First-principles data

Q: What does transition-state theory on RPBE with PBEsol's prefactor give for a single Rh adatom at an In-substituted A-type step of Rh(111), with every second edge atom replaced by In (remark: the same calculation in r2SCAN+rVV10 missed its lab check on barriers; the added element's arrangement is assumed; only a scale, as the barrier is under 3 kT)?
A: The rate per path of hopping on the terrace (400 °C) is 2e+11 s⁻¹.

Task: estimate the LAK result for V_O in Ru(0001)/a-Al$_{2}$O$_{3}$/Ru(0001) (7.5 Å from the electrode's outer plane at interface 2, in the amorphous Al2O3, at a site bonded to 3 Al, 10.5×10¹³ per cm²) (remark: one site in one model; the charge is unsure).
Answer: charge state at the electrode's Fermi level 2 e

Q: What does r2SCAN give for the 12 O atoms (those within 4 Å of the defect) at an O vacancy (charge +2; the missing O was bonded to 3 In; nearest metals In at 1.7 Å, In at 2.3 Å, In at 2.4 Å, In at 3.1 Å and In at 3.3 Å) in amorphous mixed oxide of indium, gallium and zinc in the atomic proportions 10:1:1 (remark: not checked against measurements; a learned potential made the glass; includes a lasting rearrangement of the glass; without the cell's charged background, about 0.2 eV higher per unit of positive charge)?
A: The mean initial-state O 1s binding-energy shift (relative to the same atoms without the defect) is -0.01 eV.

Task: estimate the ωB97M-V//PBE0-D3(BJ) result for the gas-phase reaction PF3 + H2O → PF2(OH) + HF (remark: not checked against measurements; the barrier from the reactants' complex may be much higher).
Answer: activation enthalpy at 298 K (one step, from separated reactants) 131.8 kJ/mol, Gibbs energy of activation at 298 K and 1 bar (one step, from separated reactants) 175 kJ/mol, Gibbs energy of activation at 500 K and 1 bar (one step, from separated reactants) 204 kJ/mol and Gibbs energy of activation at 700 K and 1 bar (one step, from separated reactants) 233 kJ/mol

Task: estimate the r2SCAN+rVV10 result for perovskite-phase CaTiO$_{3}$ with Sn occupying 4 of the Ti sites in 8 formula units (one quasi-random cell, stress-free) (remark: not checked against measurements).
Answer: energy relative to 0.5 perovskite CaTiO3 + 0.5 perovskite CaSnO3 47.3 meV per formula unit

Q: What does PBEsol on HSE06 geometries give for B on C's site next to F on C's site in 4H-SiC (space group P63mc) (4H polytype, charge +1, spin 1/2, on the quasi-cubic site of C and the quasi-cubic site of C, about C1 symmetry) (remark: this charge is never the stable one)?
A: The net spin on all the B atoms is 0.02 electrons, the net spin on all the C atoms is 0.23 electrons, the net spin on all the F atoms is 0.11 electrons and the net spin on all the Si atoms is 0.65 electrons.

Q: What does PW6B95-D3(BJ)//ωB97X-D3(BJ) give for the gas-phase ligand exchange SiH2Cl2 + Al(N(CH3)2)3 → SiHCl2N(CH3)2 + AlH(N(CH3)2)2 (remark: not checked against measurements; a lower saddle may exist)?
A: The transition-state enthalpy at 298 K (relative to the separated reactants, singlet path, step 1 of 2) is -11.7 kJ/mol.

Q: What does r2SCAN+rVV10 give for a free-standing ZrO$_{2}$ slab (parent phase: polar orthorhombic Pca21, orientation: (001), cation layers: 12) (polar axis c, with 1 × (F⁻ added on the positive face and O replaced by F on the negative face) per 27 Å² cell) (remark: not checked against measurements)?
A: The mean bond length of O bound to 4 cations (at the polarization's positive face) is 2.20 Å and the mean Bader charge of O bound to 4 cations (at the polarization's positive face) is -1.36 e.

Task: estimate the r2SCAN+rVV10 result for a C atom (in C6H13S; bonded to 2 H, C and S) of reacted HexSH (split into C6H13S (on Mo) and H (on Mo)) on adsorbate-free Mo(110) (coverage 0.89 per nm²) (remark: other products may be lower).
Answer: bond length C-H 1.09 Å, bond length C-C 1.52 Å, bond length C-S 1.86 Å and height above the adsorbate-free surface's top heavy atom 3.6 Å

Q: What does HSE06 give for the C$_\text{i}$-C$_\text{Si}$ complex in diamond cubic silicon (space group Fd$\bar{3}$m) (charge -1, spin 1/2, about C2v symmetry, nucleus: Si with 4 Si at 2.34 to 2.36 Å, 5.49 Å from the atom with the most spin, mean of 4 alike) (remark: the isotropic part lacks core polarization)?
A: The isotropic ²⁹Si hyperfine coupling a is -9.75 MHz and the axial ²⁹Si hyperfine coupling b (A∥ = a + 2b) is -0.91 MHz.

Q: What does r2SCAN-D4//ωB97X-D3(BJ) give for gaseous ZnMe(NMe2) (name: (dimethylamido)(methyl)zinc) (remark: not checked against measurements; a structure keeps a stray imaginary mode)?
A: The adiabatic ionization energy is 7.15 eV.

Task: estimate the RPBE ΔSCF on r2SCAN+rVV10 geometries result for a surface Co atom (bonded to 9 Co, and to C of the adsorbate; level with the adsorbate-free surface's top heavy atom) beside reacted PhSH (split into C6H5S (on Co) and H (on Co)) on adsorbate-free Co(0001) (coverage 1.19 per nm²) (remark: its lab check passed, but had no case like this; its calibration, in a metal, may not carry over; other products may be lower; about the mean of a spin-split line).
Answer: core-level Co 2p3/2 binding energy (from the Fermi level, calibrated to one measured line) 778.11 eV

Q: What does HSE06 give for Ir$_\text{Ga}$ in wurtzite gallium nitride (net spin 2 μB at charge 0 and 3 μB at charge -1) (remark: such values missed their lab check)?
A: The emission width at 0 K (hole capture at charge -1) is 0.38 eV.

Q: What does HISS give for regular O atom near the a-Al$_{2}$O$_{3}$/a-In$_{3}$GaZn$_{2}$O$_{8}$ interface (5.2 Å into the amorphous Al2O3 from interface 1, total charge +1, reaction: O-H → H on another O, sought towards the channel's middle) (remark: one path at one site in one model; not checked against measurements)?
A: The forward barrier is 0.52 eV, the reverse barrier is 0.75 eV and the reaction energy (final less initial state) is -0.23 eV.

Task: estimate the ωB97X-D3(BJ) result for gaseous InBr3(PMe3)⁻ (doublet, anion of: tribromo(trimethylphosphine)indium).
Answer: Hirshfeld charge on the In atom 0.19 e, Hirshfeld charge on each Br atom -0.42 e, Hirshfeld charge on the trimethylphosphine ligand 0.07 e, Hirshfeld spin population on the In atom 0.56, Hirshfeld spin population on each Br atom 0.14 and Hirshfeld spin population on the trimethylphosphine ligand 0.01

Task: estimate the harmonic transition-state theory on RPBE//rev-vdW-DF2 result for the reaction CH3CH2CH2CH3* → CH3CH2CH2CH2* + H* on Si-terminated Mo3Si(110) (remark: the barrier may be too low, as DFT didn't follow the whole path; the reactant is unbound in this method, so this means little).
Answer: log10 of the forward rate constant in s⁻¹ (200 °C) -1.4, log10 of the forward rate constant in s⁻¹ (300 °C) 0.9 and log10 of the forward rate constant in s⁻¹ (400 °C) 2.5